α-cristobalite SiO<sub>2</sub>(101) surface with 4.9 single silanol groups/nm², reaction O-Zr(C5H5)(NMe2)2* + H2 → O-ZrH(C5H5)(NMe2)* + HNMe2 (co-reactant's ligand exchange; following O-H* + ZrCp(NMe2)3 → O-Zr(C5H5)(NMe2)2* + HNMe2; the grafted Zr is bonded to one O of the surface), 1.63 nm² surface cell by r²SCAN+rVV10 (remark: not checked against measurements; other bonds change too) -> reaction energy after byproduct desorption, relative to the separated reactants -0.33 eV, reaction energy ΔE from non-interacting reactants to adsorbed products, desorption not included -0.07 eV
amorphous InGaZnO_x (In/Ga/Zn molar ratio 3/2/1), O atom (bonded to 2 In, 1 Ga and 1 Zn at 1.95 to 2.28 Å), sample 3, generated by quenching, no defect introduced by LAK on r²SCAN geometries (remark: such values missed their lab check; a learned potential made the glass) -> ¹⁷O quadrupolar coupling constant C_Q 1.31 MHz
Ta [Im-3m], Cr migration by the interstitial mechanism by r²SCAN (remark: this method missed its lab check) -> energy of the highest transition state relative to the substitutional impurity 3.44 eV
antiferrodistortive strontium titanium trioxide, Ni<sub>Ti</sub> defect, μ<sub>tot</sub>(q = -1) = 1 μB, μ<sub>tot</sub>(q = -2) = 2 μB by DD-r²SCAN (remark: one charge is never the lowest (negative U); depends on the cell's size; may include a distortion of the host itself) -> mass-weighted atomic displacement between the relaxed -1 and -2 charge states 2.34 amu^½ Å, maximum displacement of any atom between the q = -1 and q = -2 geometries 0.17 angstrom
the reactant complex of the gas-phase reaction Ru(acac)2(CO) + cyclo[NHSiH2NHSiH2] → RuH(cyclo[NSiH2NHSiH2])(acac)2(CO), singlet; second reactant: a molecular model of a silazane ring of two Si; surface modeled: silicon nitride; acac: acetylacetonate by ωB97M-V//ωB97X-D3(BJ) (remark: not checked against measurements; a structure keeps a stray imaginary mode) -> relative enthalpy at 298 K (vs. separated reactants) -116.8 kJ/mol
chlorinated α-Al<sub>2</sub>O<sub>3</sub>(0001) with 5.1 terminal Cl and 5.1 bridging OH per nm², reaction O-H* + HfCl4 → O-HfCl3* + HCl (first ligand exchange), 1.37 nm² surface cell by rev-vdW-DF2//r²SCAN+rVV10 (remark: r2SCAN+rVV10 missed its lab check on barriers) -> E<sub>a</sub> (from the adsorbed state) 1.91 eV, E<sub>TS</sub> relative to the separated reactants 1.62 eV, reverse barrier from an intermediate 0.30 eV
an extra N atom in amorphous TiSi, in one cell, at the most stable site, with nearby atoms Si 1.86, Ti 2.00, Ti 2.09, Ti 2.14, Ti 2.17, Ti 2.45 Å away by r²SCAN (remark: a learned potential made the glass) -> net Bader charge of the nitrogen atom -1.97 e, approximate partial atomic volume of nitrogen 3.2 Å^3, largest shift in a host atom's position (one silicon atom) 0.24 angstrom
reaction SiH3CH3* → CH3* + SiH3* on Ni-terminated δ-Ni2Si(100) (axes b < a < c) precovered with 7.6 CH3 per nm², 1.05 nm² surface supercell by harmonic transition-state theory on r²SCAN+rVV10//rev-vdW-DF2 (remark: the same calculation in rev-vdW-DF2 missed its lab check on clean surfaces' barriers; the layer rearranges into a higher form than its reference, and a lower one may exist; the search may have missed a lower arrangement of the layer; only an estimate, as no saddle converged) -> log10 of the forward rate constant in s⁻¹ at 200 °C -13.5, log10 of the forward rate constant in s⁻¹ at 300 °C -9.5, log10 of the forward rate constant in s⁻¹ at 400 °C -6.6, log10 of the site-normalized backward rate constant in s⁻¹ at unit coverages, 300 °C 3.3, log10(s<sub>r</sub>) at 300 °C, with s<sub>r</sub> the reactive sticking coefficient without blocking by the layer -22.3
SiF<sub>2</sub>(CH<sub>3</sub>)(OSiH<sub>3</sub>) + H<sub>2</sub>O → SiF<sub>2</sub>(OH)(CH<sub>3</sub>) + SiH<sub>3</sub>(OH) (in water), 1 molar in pure water, molecules treated as undissociated, explicit solvent omitted by PBE0-D3(BJ)/SMD//B3LYP-D4 (remark: checked against only a few measurements) -> free-energy change ΔG from reactants to products at 25 °C 4.6 kJ/mol
C<sub>2</sub>H<sub>6</sub> on Si(100)(2×1) with a single NH<sub>2</sub> and a single H on each dimer, the NH<sub>2</sub> groups aligned on one side of the row, molecular adsorption, coverage 0.85 nm⁻² by r²SCAN+rVV10 -> deformation energy of the surface 0.00 eV, adsorbate deformation energy 0.00 eV, E<sub>int</sub> between the deformed adsorbate and surface -0.22 eV, nonlocal dispersion component of E<sub>ads</sub> -0.14 eV
gaseous SnCl2(OMe2), name: dichloro(dimethyl ether)tin by G0W0@ωB97X-D3(BJ)//ωB97X-D3(BJ) (remark: not checked against measurements) -> binding energy of occupied level 2, counted from the highest, with levels of like energy grouped 10.7 eV, binding energy of occupied level 3, counted from the highest, with levels of like energy grouped 10.9 eV, binding energy of occupied level 4, counted from the highest, with levels of like energy grouped 11.2 eV, binding energy of occupied level 5, counted from the highest, with levels of like energy grouped 11.5 eV, binding energy of occupied level 6, counted from the highest, with levels of like energy grouped 11.9 eV, binding energy of occupied level 7, counted from the highest, with levels of like energy grouped 12.3 eV
OH-terminated anatase TiO<sub>2</sub>(001) (4.7 terminal OH nm⁻²), Al atom (bonded to 3 C, and to O of the surface) of intact adsorbed AlMe3, surface concentration Γ = 0.78 nm⁻² by r²SCAN ΔSCF on r²SCAN+rVV10 geometries (remark: its lab check passed, but had no case like this; the real surface's full reconstruction is left out; its calibration, in a metal, may not carry over; at best metastable, as a reacted form is lower) -> binding energy E<sub>b</sub> of the aluminum 2p3/2 level with respect to the vacuum level of the surface without adsorbates (calibrated to one measured line) 77.38 eV
a-In-Ga-O (cation ratio In:Ga = 3:1), In atom (bonded to 6 O at 2.12 to 2.36 Å) (the higher in coupling of 2 such), sample 6, generated by quenching, no defect introduced by r²SCAN with semicore states (remark: such values missed their lab check, which had only other elements; a learned potential made the glass) -> nuclear quadrupole interaction constant C_Q(¹¹⁵In) -131 MHz
amorphous InGaZnO<sub>4</sub> with 6.9 OH/nm², band of the O-H stretch of OH bonded to Ga and In (one mode per cell) at the reacting site before the step O-H* + Si(OEt)4 → O-Si(OEt)3* + EtOH, 1.2 nm² supercell by r²SCAN+rVV10 (remark: such values missed their lab check in r2SCAN+rVV10; one small patch, and a learned potential made the glass) -> harmonic wavenumber 3772 cm-1, 0→1 transition wavenumber (Morse oscillator estimate) 3586 cm-1, harmonic wavenumber with deuterium substituted for hydrogen 2746 cm-1
monolayer WS<sub>2</sub> capped with amorphous HfO<sub>2</sub>, Hf atom (bonded to 6 O at 2.06 to 2.36 Å; 2.1 Å from the defect's centre; 5.4 Å into the amorphous HfO2 from the interface) at an O vacancy (charge 0; 6.2 Å into the amorphous HfO2 from the interface) in a stack by HSE06 on HSE06+D3(BJ) geometries (remark: one small model of the interface) -> Hf IAO charge (ground state) 1.27 e
B at the Σ19 (331) symmetric tilt boundary about the [1-10] axis in fcc Cu, 1 solute atom per 1.11 nm² by RPBE (remark: only its sign in r2SCAN was checked against measurements) -> ΔW<sub>sep</sub> per solute atom (Rice-Wang), as-cleaved solute site, negative for embrittlement 0.91 eV
gaseous Co(NH2)(iPr-amd)⁻, anion of: amido(N,N'-diisopropylacetamidinato)cobalt by ωB97M-V//ωB97X-D3(BJ) -> ground-state multiplicity 3
amorphous InGaZnO_x (In/Ga/Zn molar ratio 3/1/1), In atom (bonded to 6 O; 2.49 Å from the defect) at interstitial H (charge -1; as a hydroxyl; nearest metals Zn at 2.3 Å, In at 2.4 Å, In at 2.5 Å, In at 3.0 Å and In at 3.2 Å) by r²SCAN (remark: such values missed their lab check, which had only other elements; a learned potential made the glass; it may ionize in a larger cell; metals trap two of the electrons, and in HSE06 such forms are almost never as stable as charge +1) -> nuclear quadrupole interaction constant C_Q(¹¹⁵In) -169 MHz, EFG asymmetry parameter η 0.35
a-Ga-Zn-O (cation ratio Ga:Zn = 1:5), Zn atom (neighbours O at 1.86, 1.93, 1.97 and 2.11 Å; nearest metal Zn at 2.58 Å; 2.84 Å from the defect) at interstitial H (charge +1; as a hydroxyl; nearest metals Zn at 2.4 Å, Ga at 2.5 Å, Zn at 2.6 Å, Zn at 2.6 Å and Zn at 2.8 Å) by HSE06 on r²SCAN geometries (remark: such values missed their lab check; a learned potential made the glass; includes a lasting rearrangement of the glass; the sign means little, as η is near 1) -> C_Q(⁶⁷Zn) 23.6 MHz, EFG asymmetry parameter η 0.90
zinc-blende GeSi [#216], Rh<sub>Ge</sub> defect, ordered structure, neutral charge state with 1 unpaired electron, defect concentration 1×10²⁰ cm⁻³ by PBEsol (partly with r²SCAN force constants) + T-matrix and Boltzmann transport (remark: the same calculation in r2SCAN missed its lab check; leaves out scattering by the defect's spin or reorientation; rough, as its electronic state depends on the k-points; the real, disordered material conducts heat much less well) -> κ<sub>lat</sub> at 300 K with the defects modeled as pure mass disorder 88.2 W/(m·K), phonon thermal conductivity at 300 K with defect-induced force-constant changes but no mass difference 33.4 W/(m·K)
gaseous BMe(PH3), name: methyl(phosphine)boron by binary-encounter-Bethe (BEB) theory on G0W0 levels//ωB97X-D3(BJ) (remark: not checked against measurements; a ground state's spin is unsure) -> Maxwell-averaged electron ionisation rate coefficient ⟨σv⟩ at T<sub>e</sub> = 2 eV 1.2e-15 m³/s, Maxwell-averaged electron ionisation rate coefficient ⟨σv⟩ at T<sub>e</sub> = 3 eV 5.5e-15 m³/s, Maxwell-averaged electron ionisation rate coefficient ⟨σv⟩ at T<sub>e</sub> = 5 eV 2.4e-14 m³/s, Maxwell-averaged electron ionisation rate coefficient ⟨σv⟩ at T<sub>e</sub> = 10 eV 9.8e-14 m³/s
pristine TiN (100) facet, C atom (in C4H10Al; bonded to 2 H, C and Al; one of 2 alike) of the adsorbed product of the step AlEt3 → AlEt2* + Et*, surface concentration Γ = 0.86 nm⁻² by r²SCAN ΔSCF on r²SCAN+rVV10 geometries (remark: its lab check passed, but had no case like this; the product may have lower forms) -> C 1s binding energy (referenced to the Fermi level, calibrated to one measured line) 284.37 eV
rutile TiO<sub>2</sub> with 1 Sr_Ti and 1 V_O per 12-f.u. cell, lowest-energy config. found, stress = 0, SG P1, ideal rutile axes, a ≤ b by r²SCAN+rVV10 (remark: not checked against measurements; the rutile cell is probably only metastable; the rutile cell is partly reconstructed; the rutile cell can't hold a distortion that may lower it; undoped rutile TiO2 comes out much too soft; includes local shifts around the defects) -> mean polar displacement Δ_Ti along a 0.219 angstrom, site-averaged Ti polar displacement δ<sub>b</sub> 0.048 angstrom, c component of the average Ti polar displacement 0.065 angstrom
SiO<sub>2</sub> on the {0001} faces of 4H-SiC, C atom (bonded to 1 C at 1.58 Å and 3 Si at 1.91 to 1.95 Å; 1.7 Å from the defect's centre; 3.2 Å into the 4H-SiC from the interface at the C face (000-1) of 4H-SiC) at a Si vacancy (charge +1; spin moment 1 μB; 3.8 Å into the 4H-SiC from the interface at the C face (000-1) of 4H-SiC) in a stack by HSE06 ΔSCF (remark: atoms' shifts narrowly missed their lab check; one small model of the interface; the mean of any spin-split line; atoms move off their sites) -> C 1s XPS peak shift toward higher binding energy relative to the mean line inside defect-free 4H-SiC 1.23 eV
an adatom of N on free-standing monolayer 1T-SnSe2 by dielectric-dependent range-separated hybrid r²SCAN (remark: a further charge may be stable; a charge is only barely stable) -> ground-state charge for electron chemical potential at midgap 0.00 e, most positive stable charge state 2 e, lowest thermodynamically stable charge state -1 e
zinc-blende AlAs [F-43m], Be on Al's site next to Be on Al's site, in its lowest form at each charge by r²SCAN (remark: the pair may not be bound; not checked against measurements) -> minimum eigenvalue of the elastic dipole tensor P(q = -2), electron chemical potential at the VBM (positive for a defect that expands the host) -9.7 eV, P<sub>2</sub> (principal elastic dipole components ordered P<sub>1</sub> ≤ P<sub>2</sub> ≤ P<sub>3</sub>, positive = expansive), q = -2, E<sub>F</sub> = E<sub>VBM</sub> -9.6 eV, most positive principal value of the elastic dipole tensor for charge state -2, Fermi level pinned at the VBM (positive for an expansive defect) -9.5 eV
reaction SiCH3* + H* → CH4* + Si* on Si-terminated HfSi(210) (axes b < c < a) by harmonic transition-state theory on optB88-vdW//rev-vdW-DF2 (remark: the same calculation in rev-vdW-DF2 missed its lab check on barriers; a lower path, on which other bonds change too, may exist) -> log10 of the forward rate constant in site⁻¹ s⁻¹ at 200 °C and unit coverages -7.7, log10 of the forward rate constant in site⁻¹ s⁻¹ at 300 °C and unit coverages -4.1, log10 of the forward rate constant in site⁻¹ s⁻¹ at 400 °C and unit coverages -1.5, log10 of the site-normalized backward rate constant in s⁻¹ at unit coverages, 300 °C -7.2
second TS in the aqueous Hf-O bond-breaking reaction between H<sub>3</sub>PO<sub>4</sub> and the Hf(OH)<sub>3</sub>-OHf(OH)<sub>3</sub> cluster model of HfO<sub>2</sub>, 1 further explicit water, etchant at 1 mol/L, a path on which the metal first binds the new group; at this point: H transfer by B3LYP-D4/C-PCM -> Hf–O(leaving group) distance 2.097 angstrom, abs(ν<sub>imag</sub>) 880 cm-1
interstitial H near the interface of SiO<sub>2</sub> with Al<sub>0.25</sub>Ga<sub>0.75</sub>N of either polarity, 3.6 Å into the a-SiO<sub>2</sub> layer from interface 1 with the (0001) metal face of Al<sub>0.25</sub>Ga<sub>0.75</sub>N, bonds to 1 O when charged +1, to 1 Si when charged -1 by TASK (remark: one site in one model; one charge is only metastable; the defect moves or rebonds away from this site; not converged with the cell's size; its depth differs with its charge; the same calculation in HSE06 missed its lab check) -> energy of the +1/0 transition level relative to the valence-band edge of Al<sub>0.25</sub>Ga<sub>0.75</sub>N 4.16 eV
Si<sub>4</sub>O<sub>5</sub>N<sub>2</sub> glass, reaction Si-O + H2 → Si-H + H-O of one molecule with one Si-O bond, at one 1.69 Å bond picked for a low transition state, with the attacked Si bonded to 3 N and 1 O, and the leaving O to 2 Si at an angle of 94° to the bond, in the product by r²SCAN+rVV10 (remark: a learned potential made the glass) -> Si–O distance for the scissile bond (attacked to departing atom) 2.89 angstrom, interatomic distance from the attacked Si center to the attacking H of the reacting molecule 1.47 angstrom, d(H_attacking–H_transferred) 2.04 angstrom, leaving O–transferred H separation 0.97 angstrom
polar orthorhombic (Pca21) ZrO<sub>2</sub> with Y on 6.25% of the cation sites and H on 3.12% of the anion sites, cell and ions relaxed to zero stress, single Zr<sub>30</sub>Y<sub>2</sub>O<sub>62</sub>H<sub>2</sub> SQS cell by r²SCAN (remark: not checked against measurements) -> ε<sub>∞</sub> (mean) 4.98
pristine β-Ga<sub>2</sub>O<sub>3</sub>(010), S atom (bonded to H and C, and to Ga of the surface; donating an H bond to O) of intact adsorbed EtSH, surface concentration Γ = 0.73 nm⁻² by r²SCAN+rVV10 (remark: the surface is metastable, as it has a lower form; at best metastable, as a reacted form is lower) -> d_S-H 1.38 angstrom, d_S-C 1.83 angstrom, S–Ga bond length to the surface 2.38 angstrom, H···O distance of the donated hydrogen bond 1.78 angstrom, vertical distance above the highest heavy atom of the adsorbate-free surface 1.9 angstrom